Simulation summary

compound & symmetry & system & theory & remark & result \\
\hline
amorphous InGaZnO4 of low density (4.75 g/cm³) & - & In atom (with a share of the trapped electrons; neighbours O at 2.14, 2.16 and 2.19 Å; nearest metal Zn at 2.57 Å; 2.28 Å from the defect) at an O vacancy (charge 0; the missing O was bonded to 1 In, 1 Ga and 2 Zn; nearest metals Zn at 2.1 Å, Ga at 2.2 Å, In at 2.3 Å, Zn at 2.4 Å and Zn at 3.0 Å) & r2SCAN & such values missed their lab check, which had only other elements; a learned potential made the glass & ¹¹⁵In NMR quadrupolar coupling parameter C_Q -320 MHz; EFG asymmetry parameter η 0.73 \\
an isolated pair of neutral Rb and La atoms & - & lowest electronic state found & scalar-relativistic r²SCAN & - & energy of the next electron configuration found above the lowest at 0.35 Å separation 0.55 eV; energy of the next electron configuration found above the lowest at 0.6 Å separation 0.14 eV; energy of the next electron configuration found above the lowest at 0.7 Å separation 0.36 eV; energy of the next electron configuration found above the lowest at 0.8 Å separation 0.69 eV; energy of the next electron configuration found above the lowest at 0.9 Å separation 0.07 eV; energy of the next electron configuration found above the lowest at 1 Å separation 0.34 eV \\
cubic zirconium nitride (ZrN) & Fm$\bar{3}$m, #225 & manganese interstitial & optB86b-vdW on r²SCAN geometries & not checked against measurements & Mn defect formation energy (reference: elemental bulk Mn) 6.59 eV \\
Al$_2$O$_3$ on the In-terminated InAs(001) surface & - & O atom (bonded to 2 Al at 1.69 to 1.74 Å with an angle of 143°; 1.6 Å into the amorphous Al2O3 from the interface) in a stack & HSE06 ΔSCF & atoms' shifts narrowly missed their lab check; one small model of the interface & core-level shift (CLS) of O 1s from its mean binding energy at interior sites of the amorphous Al$_2$O$_3$ -1.46 eV \\
bare tetragonal W2N(001), of the β-Mo2N type & - & (dimethylamino)trimethylsilane adsorbed, 1.46 nm² of surface per supercell & transition-state theory on rev-vdW-DF2//r²SCAN+rVV10 & not checked against measurements; its electronic state is in doubt; the slab has a lower form & Arrhenius E$_{des}$ for intact molecular desorption at 250 °C 1.36 eV; lg(k$_{des}$/s⁻¹), molecular desorption, T = 150 °C 3.7; lg(k$_{des}$/s⁻¹), molecular desorption, T = 250 °C 6.8; lg(k$_{des}$/s⁻¹), molecular desorption, T = 350 °C 8.9; lg(k$_{des}$/s⁻¹), molecular desorption, T = 450 °C 10.4 \\
gas-phase dissociative ionization e⁻ + SiH3(OtBu) → SiH3 + OtBu⁺ (rearranged) + 2 e⁻ & - & - & PBE0-D3(BJ)//ωB97X-D3(BJ) & not checked against measurements & thermodynamic threshold energy at 0 K 10.38 eV \\
monoclinic zirconia & P2$_1$/c, #14 & chlorine atom occupying an oxygen lattice site, charge +2, spin 1/2, on the O site with 3 Zr at a mean 2.09 Å, about C1 symmetry, nucleus: Zr with 6 O at 2.02 to 2.33 Å and 1 Cl at 2.45 Å, 2.33 Å from the atom with the most spin & r²SCAN on HSE06 geometries & this charge is never the stable one & Voronoi spin population of the atom -0.004 electrons \\
perovskite SrTiO3 with 3 Ca for Sr in 8 formula units & - & one quasi-random cell, stress-free, space group Pm, pseudocubic axes a ≤ b ≤ c & PBEsol on r²SCAN+rVV10 geometries & not checked against measurements & average BEC of Ca along a 2.46 e; ⟨Z*$_{bb}$⟩ of Ca 2.56 e; mean Born effective charge Z*$_{cc}$ of Ca 2.48 e; average BEC of Sr along a 2.50 e; ⟨Z*$_{bb}$⟩ of Sr 2.53 e; mean Born effective charge Z*$_{cc}$ of Sr 2.55 e \\
wz-AlN:Mg,Hf with 12.5% Mg and 12.5% Hf as percentages of all cation sites & - & fully relaxed, single Al$_{36}$Mg$_6$Hf$_6$N$_{48}$ SQS & r²SCAN+rVV10 & - & effective coordination number of nitrogen 3.8; average bond length l$_{av}$ of N 1.925 Å \\
an O vacancy near the interface of amorphous Al2O3 on amorphous InGaZn4O7 & - & 0.2 Å into the amorphous InGaZn4O7 from interface 2, total charge +2, reaction: H in the O vacancy + H on a nearby anion → the vacancy + H2 & r²SCAN + transition-state theory with a kT/h prefactor & one path at one site in one model; not checked against measurements & common logarithm of the forward rate coefficient in s⁻¹, with zero-point correction, at 125 °C 5.1; common logarithm of the forward rate coefficient in s⁻¹, with zero-point correction, at 400 °C 8.5; log10 k$_r$ (s⁻¹, ZPE-corrected, T = 125 °C) 1.9; log10 k$_r$ (s⁻¹, ZPE-corrected, T = 400 °C) 6.6 \\
a free-standing (100) film of 5 cation layers cut from rock salt (Fm-3m) GaN & - & bare & r²SCAN+rVV10 & not checked against measurements & surface energy (mean of both faces) 1.40 J/m²; total energy with respect to the bulk wurtzite structure (space group P63mc) 1178.4 meV per cation; energy of the crystal that it was cut from relative to the bulk wurtzite (P63mc) phase 867.8 meV per cation; abs. face-to-face vacuum-level offset 0.01 eV \\
isolated neutral V–Te atom pair & - & lowest potential curve found, separated-atom asymptote set to zero & scalar-relativistic r²SCAN & not checked against measurements; r2SCAN's free V atom has a configuration that isn't the lowest in CCSD(T) & interaction potential at an internuclear distance of 1.6 Å 12.54 eV; interaction potential at an internuclear distance of 1.8 Å 3.121 eV; interaction potential at an internuclear distance of 2 Å -1.169 eV; interaction potential at an internuclear distance of 2.2 Å -2.868 eV \\
O_N at the 180° (10$\bar{1}$0) domain wall in wurtzite GaN & - & IDB* (zigzag) domain wall, total defect charge q = +1, one per 99 Å² of wall area & PBEsol on r²SCAN+rVV10 geometries & not checked against measurements; uncorrected for its images' field, which can attract the wall & E$_b$ to the domain wall (positive if attractive) 0.189 eV; absolute value of the defect energy difference between the two domains 0.000 eV \\
gaseous Hf(CF3)Cl3 & - & name: trichloro(trifluoromethyl)hafnium & ωB97X-D3(BJ) & - & net Hirshfeld charge on the Hf atom 0.69 e; CF3 Hirshfeld charge -0.24 e; Hirshfeld atomic charge of each Cl -0.15 e \\
D022 Al$_3$Hf & - & relaxed using the r2SCAN functional & r²SCAN+SOC + Boltzmann transport with a constant mean free path & the same calculation in r2SCAN missed its lab check & apparent charge-carrier density from the modulus of the mean Hall constant at 295 K 2.61 ×10²² cm⁻³; 295 K Hall mobility per nm of MFP 1.55 cm2/V·s \\
pristine hexagonal La$_2$O$_3$(0001) & - & Hf atom (in Cl3Hf; bonded to 3 Cl, and to 2 O of the surface) of the adsorbed product of the step HfCl4 → HfCl3* + Cl*, adsorbate coverage of 0.83 per nm² & HSE06 ΔSCF on r²SCAN+rVV10 geometries & not checked against measurements; the product may have lower forms; a little less sure, as it converged slowly; less sure for a transition metal in a compound & ΔBE(Hf 4f7/2) vs. gas-phase HfCl$_4$ (reference Hf bonded to 4 Cl) -3.42 eV \\
electron-impact dissociative attachment of CHF$_2$Cl gas forming CF$_2$Cl and H⁻ & - & - & PBE0-D3(BJ)//ωB97X-D3(BJ) & not checked against measurements & thermodynamic threshold energy at 0 K 3.53 eV \\
tetragonal zirconium trialuminide (Al$_3$Zr) & I4/mmm, #139 & off-center C on the Al site, Al 4e site, D0_23 structure & LAK + defect scattering theory & not checked against measurements & average residual resistivity per at.% over crystal directions, dilute limit 19.8 μΩ cm per at.% \\
exit-channel complex of the gas-phase NbF$_5$ + TiCl$_4$ → NbClF$_4$ + TiCl$_3$F ligand exchange & - & in the singlet electronic state & PBE0-D3(BJ)//ωB97X-D3(BJ) & not checked against measurements & enthalpy relative to the separated reactants at 298 K -33.9 kJ/mol \\
gaseous NHF2 & - & name: difluoroamine & ωB97X-D3(BJ) & - & distance between the nitrogen and hydrogen atoms 1.027 Å; distance from the nitrogen centre to a ligand fluorine atom 1.386 Å; ∠F–N–F 104 °; F–N–H angle 101 ° \\
monoclinic HfO2(010) between Pt(111) electrodes & - & O atom (bonded to 2 Hf at 2.00 to 2.06 Å and 1 Pt at 2.07 Å; 2.0 Å into the monoclinic HfO2(010) from the electrode's outer plane) in a stack & LAK ΔSCF on r²SCAN geometries & atoms' shifts narrowly missed their lab check; one small model of the interface; the oxide's binding energies are probably too high & O 1s core-level binding energy referenced to E$_F$ and calibrated against one experimental peak 529.73 eV \\
clean Si(001)-(2×1) & - & reaction SiH4(g) → SiH3* + H* (dissociative adsorption) at neighbouring atoms of two dimers in one row (bare Ge and bare Ge), slab model with a 2.36 nm² lateral cell & RPBE//r²SCAN+rVV10 & r2SCAN+rVV10 missed its lab check on barriers; a state with two lone dangling bonds may have a lower, spin-polarized form & activation energy from the adsorbed state 0.48 eV; E$_{TS}$ relative to separated reactants 0.67 eV; backward reaction barrier 1.34 eV; overall activation energy, largest rise from any state to a later one 0.67 eV \\
La,Ta-codoped polar orthorhombic ZrO$_2$ (Pca2₁) with 6.25% La and 6.25% Ta on the cation sites & - & (001) film, +2% biaxial strain, Zr$_{28}$La$_2$Ta$_2$O$_{64}$ SQS cell, single domain, axis 1 = long axis, axis 3 ∥ P (fluorite reference) & r²SCAN+rVV10 & not checked against measurements & elastic constant C$_{44}$ 76 GPa; elastic constant C$_{55}$ 55 GPa; elastic constant C$_{66}$ 88 GPa \\
a stack of α-In2Se3-type Ga2Se3 (fourfold side up), α-In2Se3-type Ga2Se3 (fourfold side down) and α-In2Se3-type Ga2Se3 (fourfold side up) (bottom to top) in AcBbA BcCaB CbAaC stacking & - & sites lettered from the bottom, anions in capitals & LDA & not checked against measurements & ⟨φ⟩_2 − ⟨φ⟩_1 (layer averages of the electrostatic potential at the atoms, numbered from the lowest layer) -18.3 mV; ⟨φ⟩_3 − ⟨φ⟩_2 (layer averages of the electrostatic potential at the atoms, numbered from the lowest layer) 63.3 mV \\
gaseous RhClBr2 & - & name: dibromochlororhodium & B2GP-PLYP-D3(BJ)//ωB97X-D3(BJ) & not checked against measurements; a ground state's spin is unsure; not a one-electron transition, so may not be a spectrum's first strong band & vertical photodetachment energy of the anion 4.50 eV \\
the reaction C2H2* → CHC* + H* on Si/Ti-terminated Ti5Si3(0001) & - & - & rev-vdW-DF2 & this method missed its lab check; the program warned about an electronic state; the barrier may be too low, as DFT didn't follow the whole path & activation energy from the adsorbed reactant 1.06 eV; transition-state energy relative to the gas-phase reactant -3.31 eV \\
CF$_2$ adsorbed on Cl-terminated Si(100)-(2×1) with one Cl per dimer atom & - & non-dissociative adsorption, θ = 0.85 nm⁻² & HSE06-D3//r²SCAN+rVV10 & not checked against measurements; at best metastable, as a reacted form is lower in r2SCAN+rVV10 & E$_{ads}$ (negative for stable adsorption) -0.11 eV \\
Al(CH$_3$)F(a) → AlF(a) + CH$_3$(a), RhAl(110), Al/Rh termination & - & - & optB88-vdW//rev-vdW-DF2 & this method puts whole depositions too far uphill & energy change of the surface reaction, each species adsorbed on its own 0.30 eV \\
H₃PO₄-assisted Si(OH)₃-NHSi(OH)₃ + H2O reaction (aqueous Si–N cleavage, silicon nitride cluster model) & - & 3 additional explicit water molecules, 1 M etchant, associative mechanism & LC-ωPBE-D3(BJ)/SMD//B3LYP-D4 & this method missed its lab check & Gibbs free energy of the reactant complex relative to the separated reactants at 25 °C 20.0 kJ/mol; relative Gibbs energy of TS1 (Si-O formation, 25 °C, separated reactants taken as zero) 46.8 kJ/mol; free energy ΔG of the reaction intermediate referenced to infinitely separated reactants (adduct, 25 °C) 22.7 kJ/mol; ΔG of the product complex vs. separated reactants (25 °C) -40.5 kJ/mol \\
gas-phase reaction Hf(NHtBu)(OMe)3 → Hf(OMe)3 + NHtBu & - & - & a collision-limit estimate on CCSD(T)//PBE0-D3(BJ) & not checked against measurements & log10 of an upper bound on the high-pressure rate constant in s⁻¹ at 200 °C -24.0; log10 of an upper bound on the high-pressure rate constant in s⁻¹ at 300 °C -15.9; log10 of an upper bound on the high-pressure rate constant in s⁻¹ at 400 °C -10.3 \\
amorphous In-Ga-Zn-O (In:Ga:Zn = 2:1:3) & - & O atom (bonded to 2 In, 1 Ga and 1 Zn; to 1 In, 1 Ga and 2 Zn without the defect; 2.58 Å from the defect) at an O vacancy holding one H (charge +1; as H on metal; the missing O was bonded to 2 In and 2 Zn; nearest metals In at 1.9 Å, Zn at 1.9 Å, In at 2.4 Å, Zn at 2.4 Å and Zn at 3.7 Å) & r2SCAN & such values missed their lab check; a learned potential made the glass; the sign means little, as η is near 1 & ¹⁷O quadrupole coupling constant (C_Q) -3.58 MHz; EFG asymmetry parameter η 1 \\
the gas-phase dissociation In(NH2)2⁺ → In(NH2) + NH2⁺ & - & - & ωB97M-V//ωB97X-D3(BJ) & not checked against measurements & ΔE of dissociation at 0 K 5.68 eV \\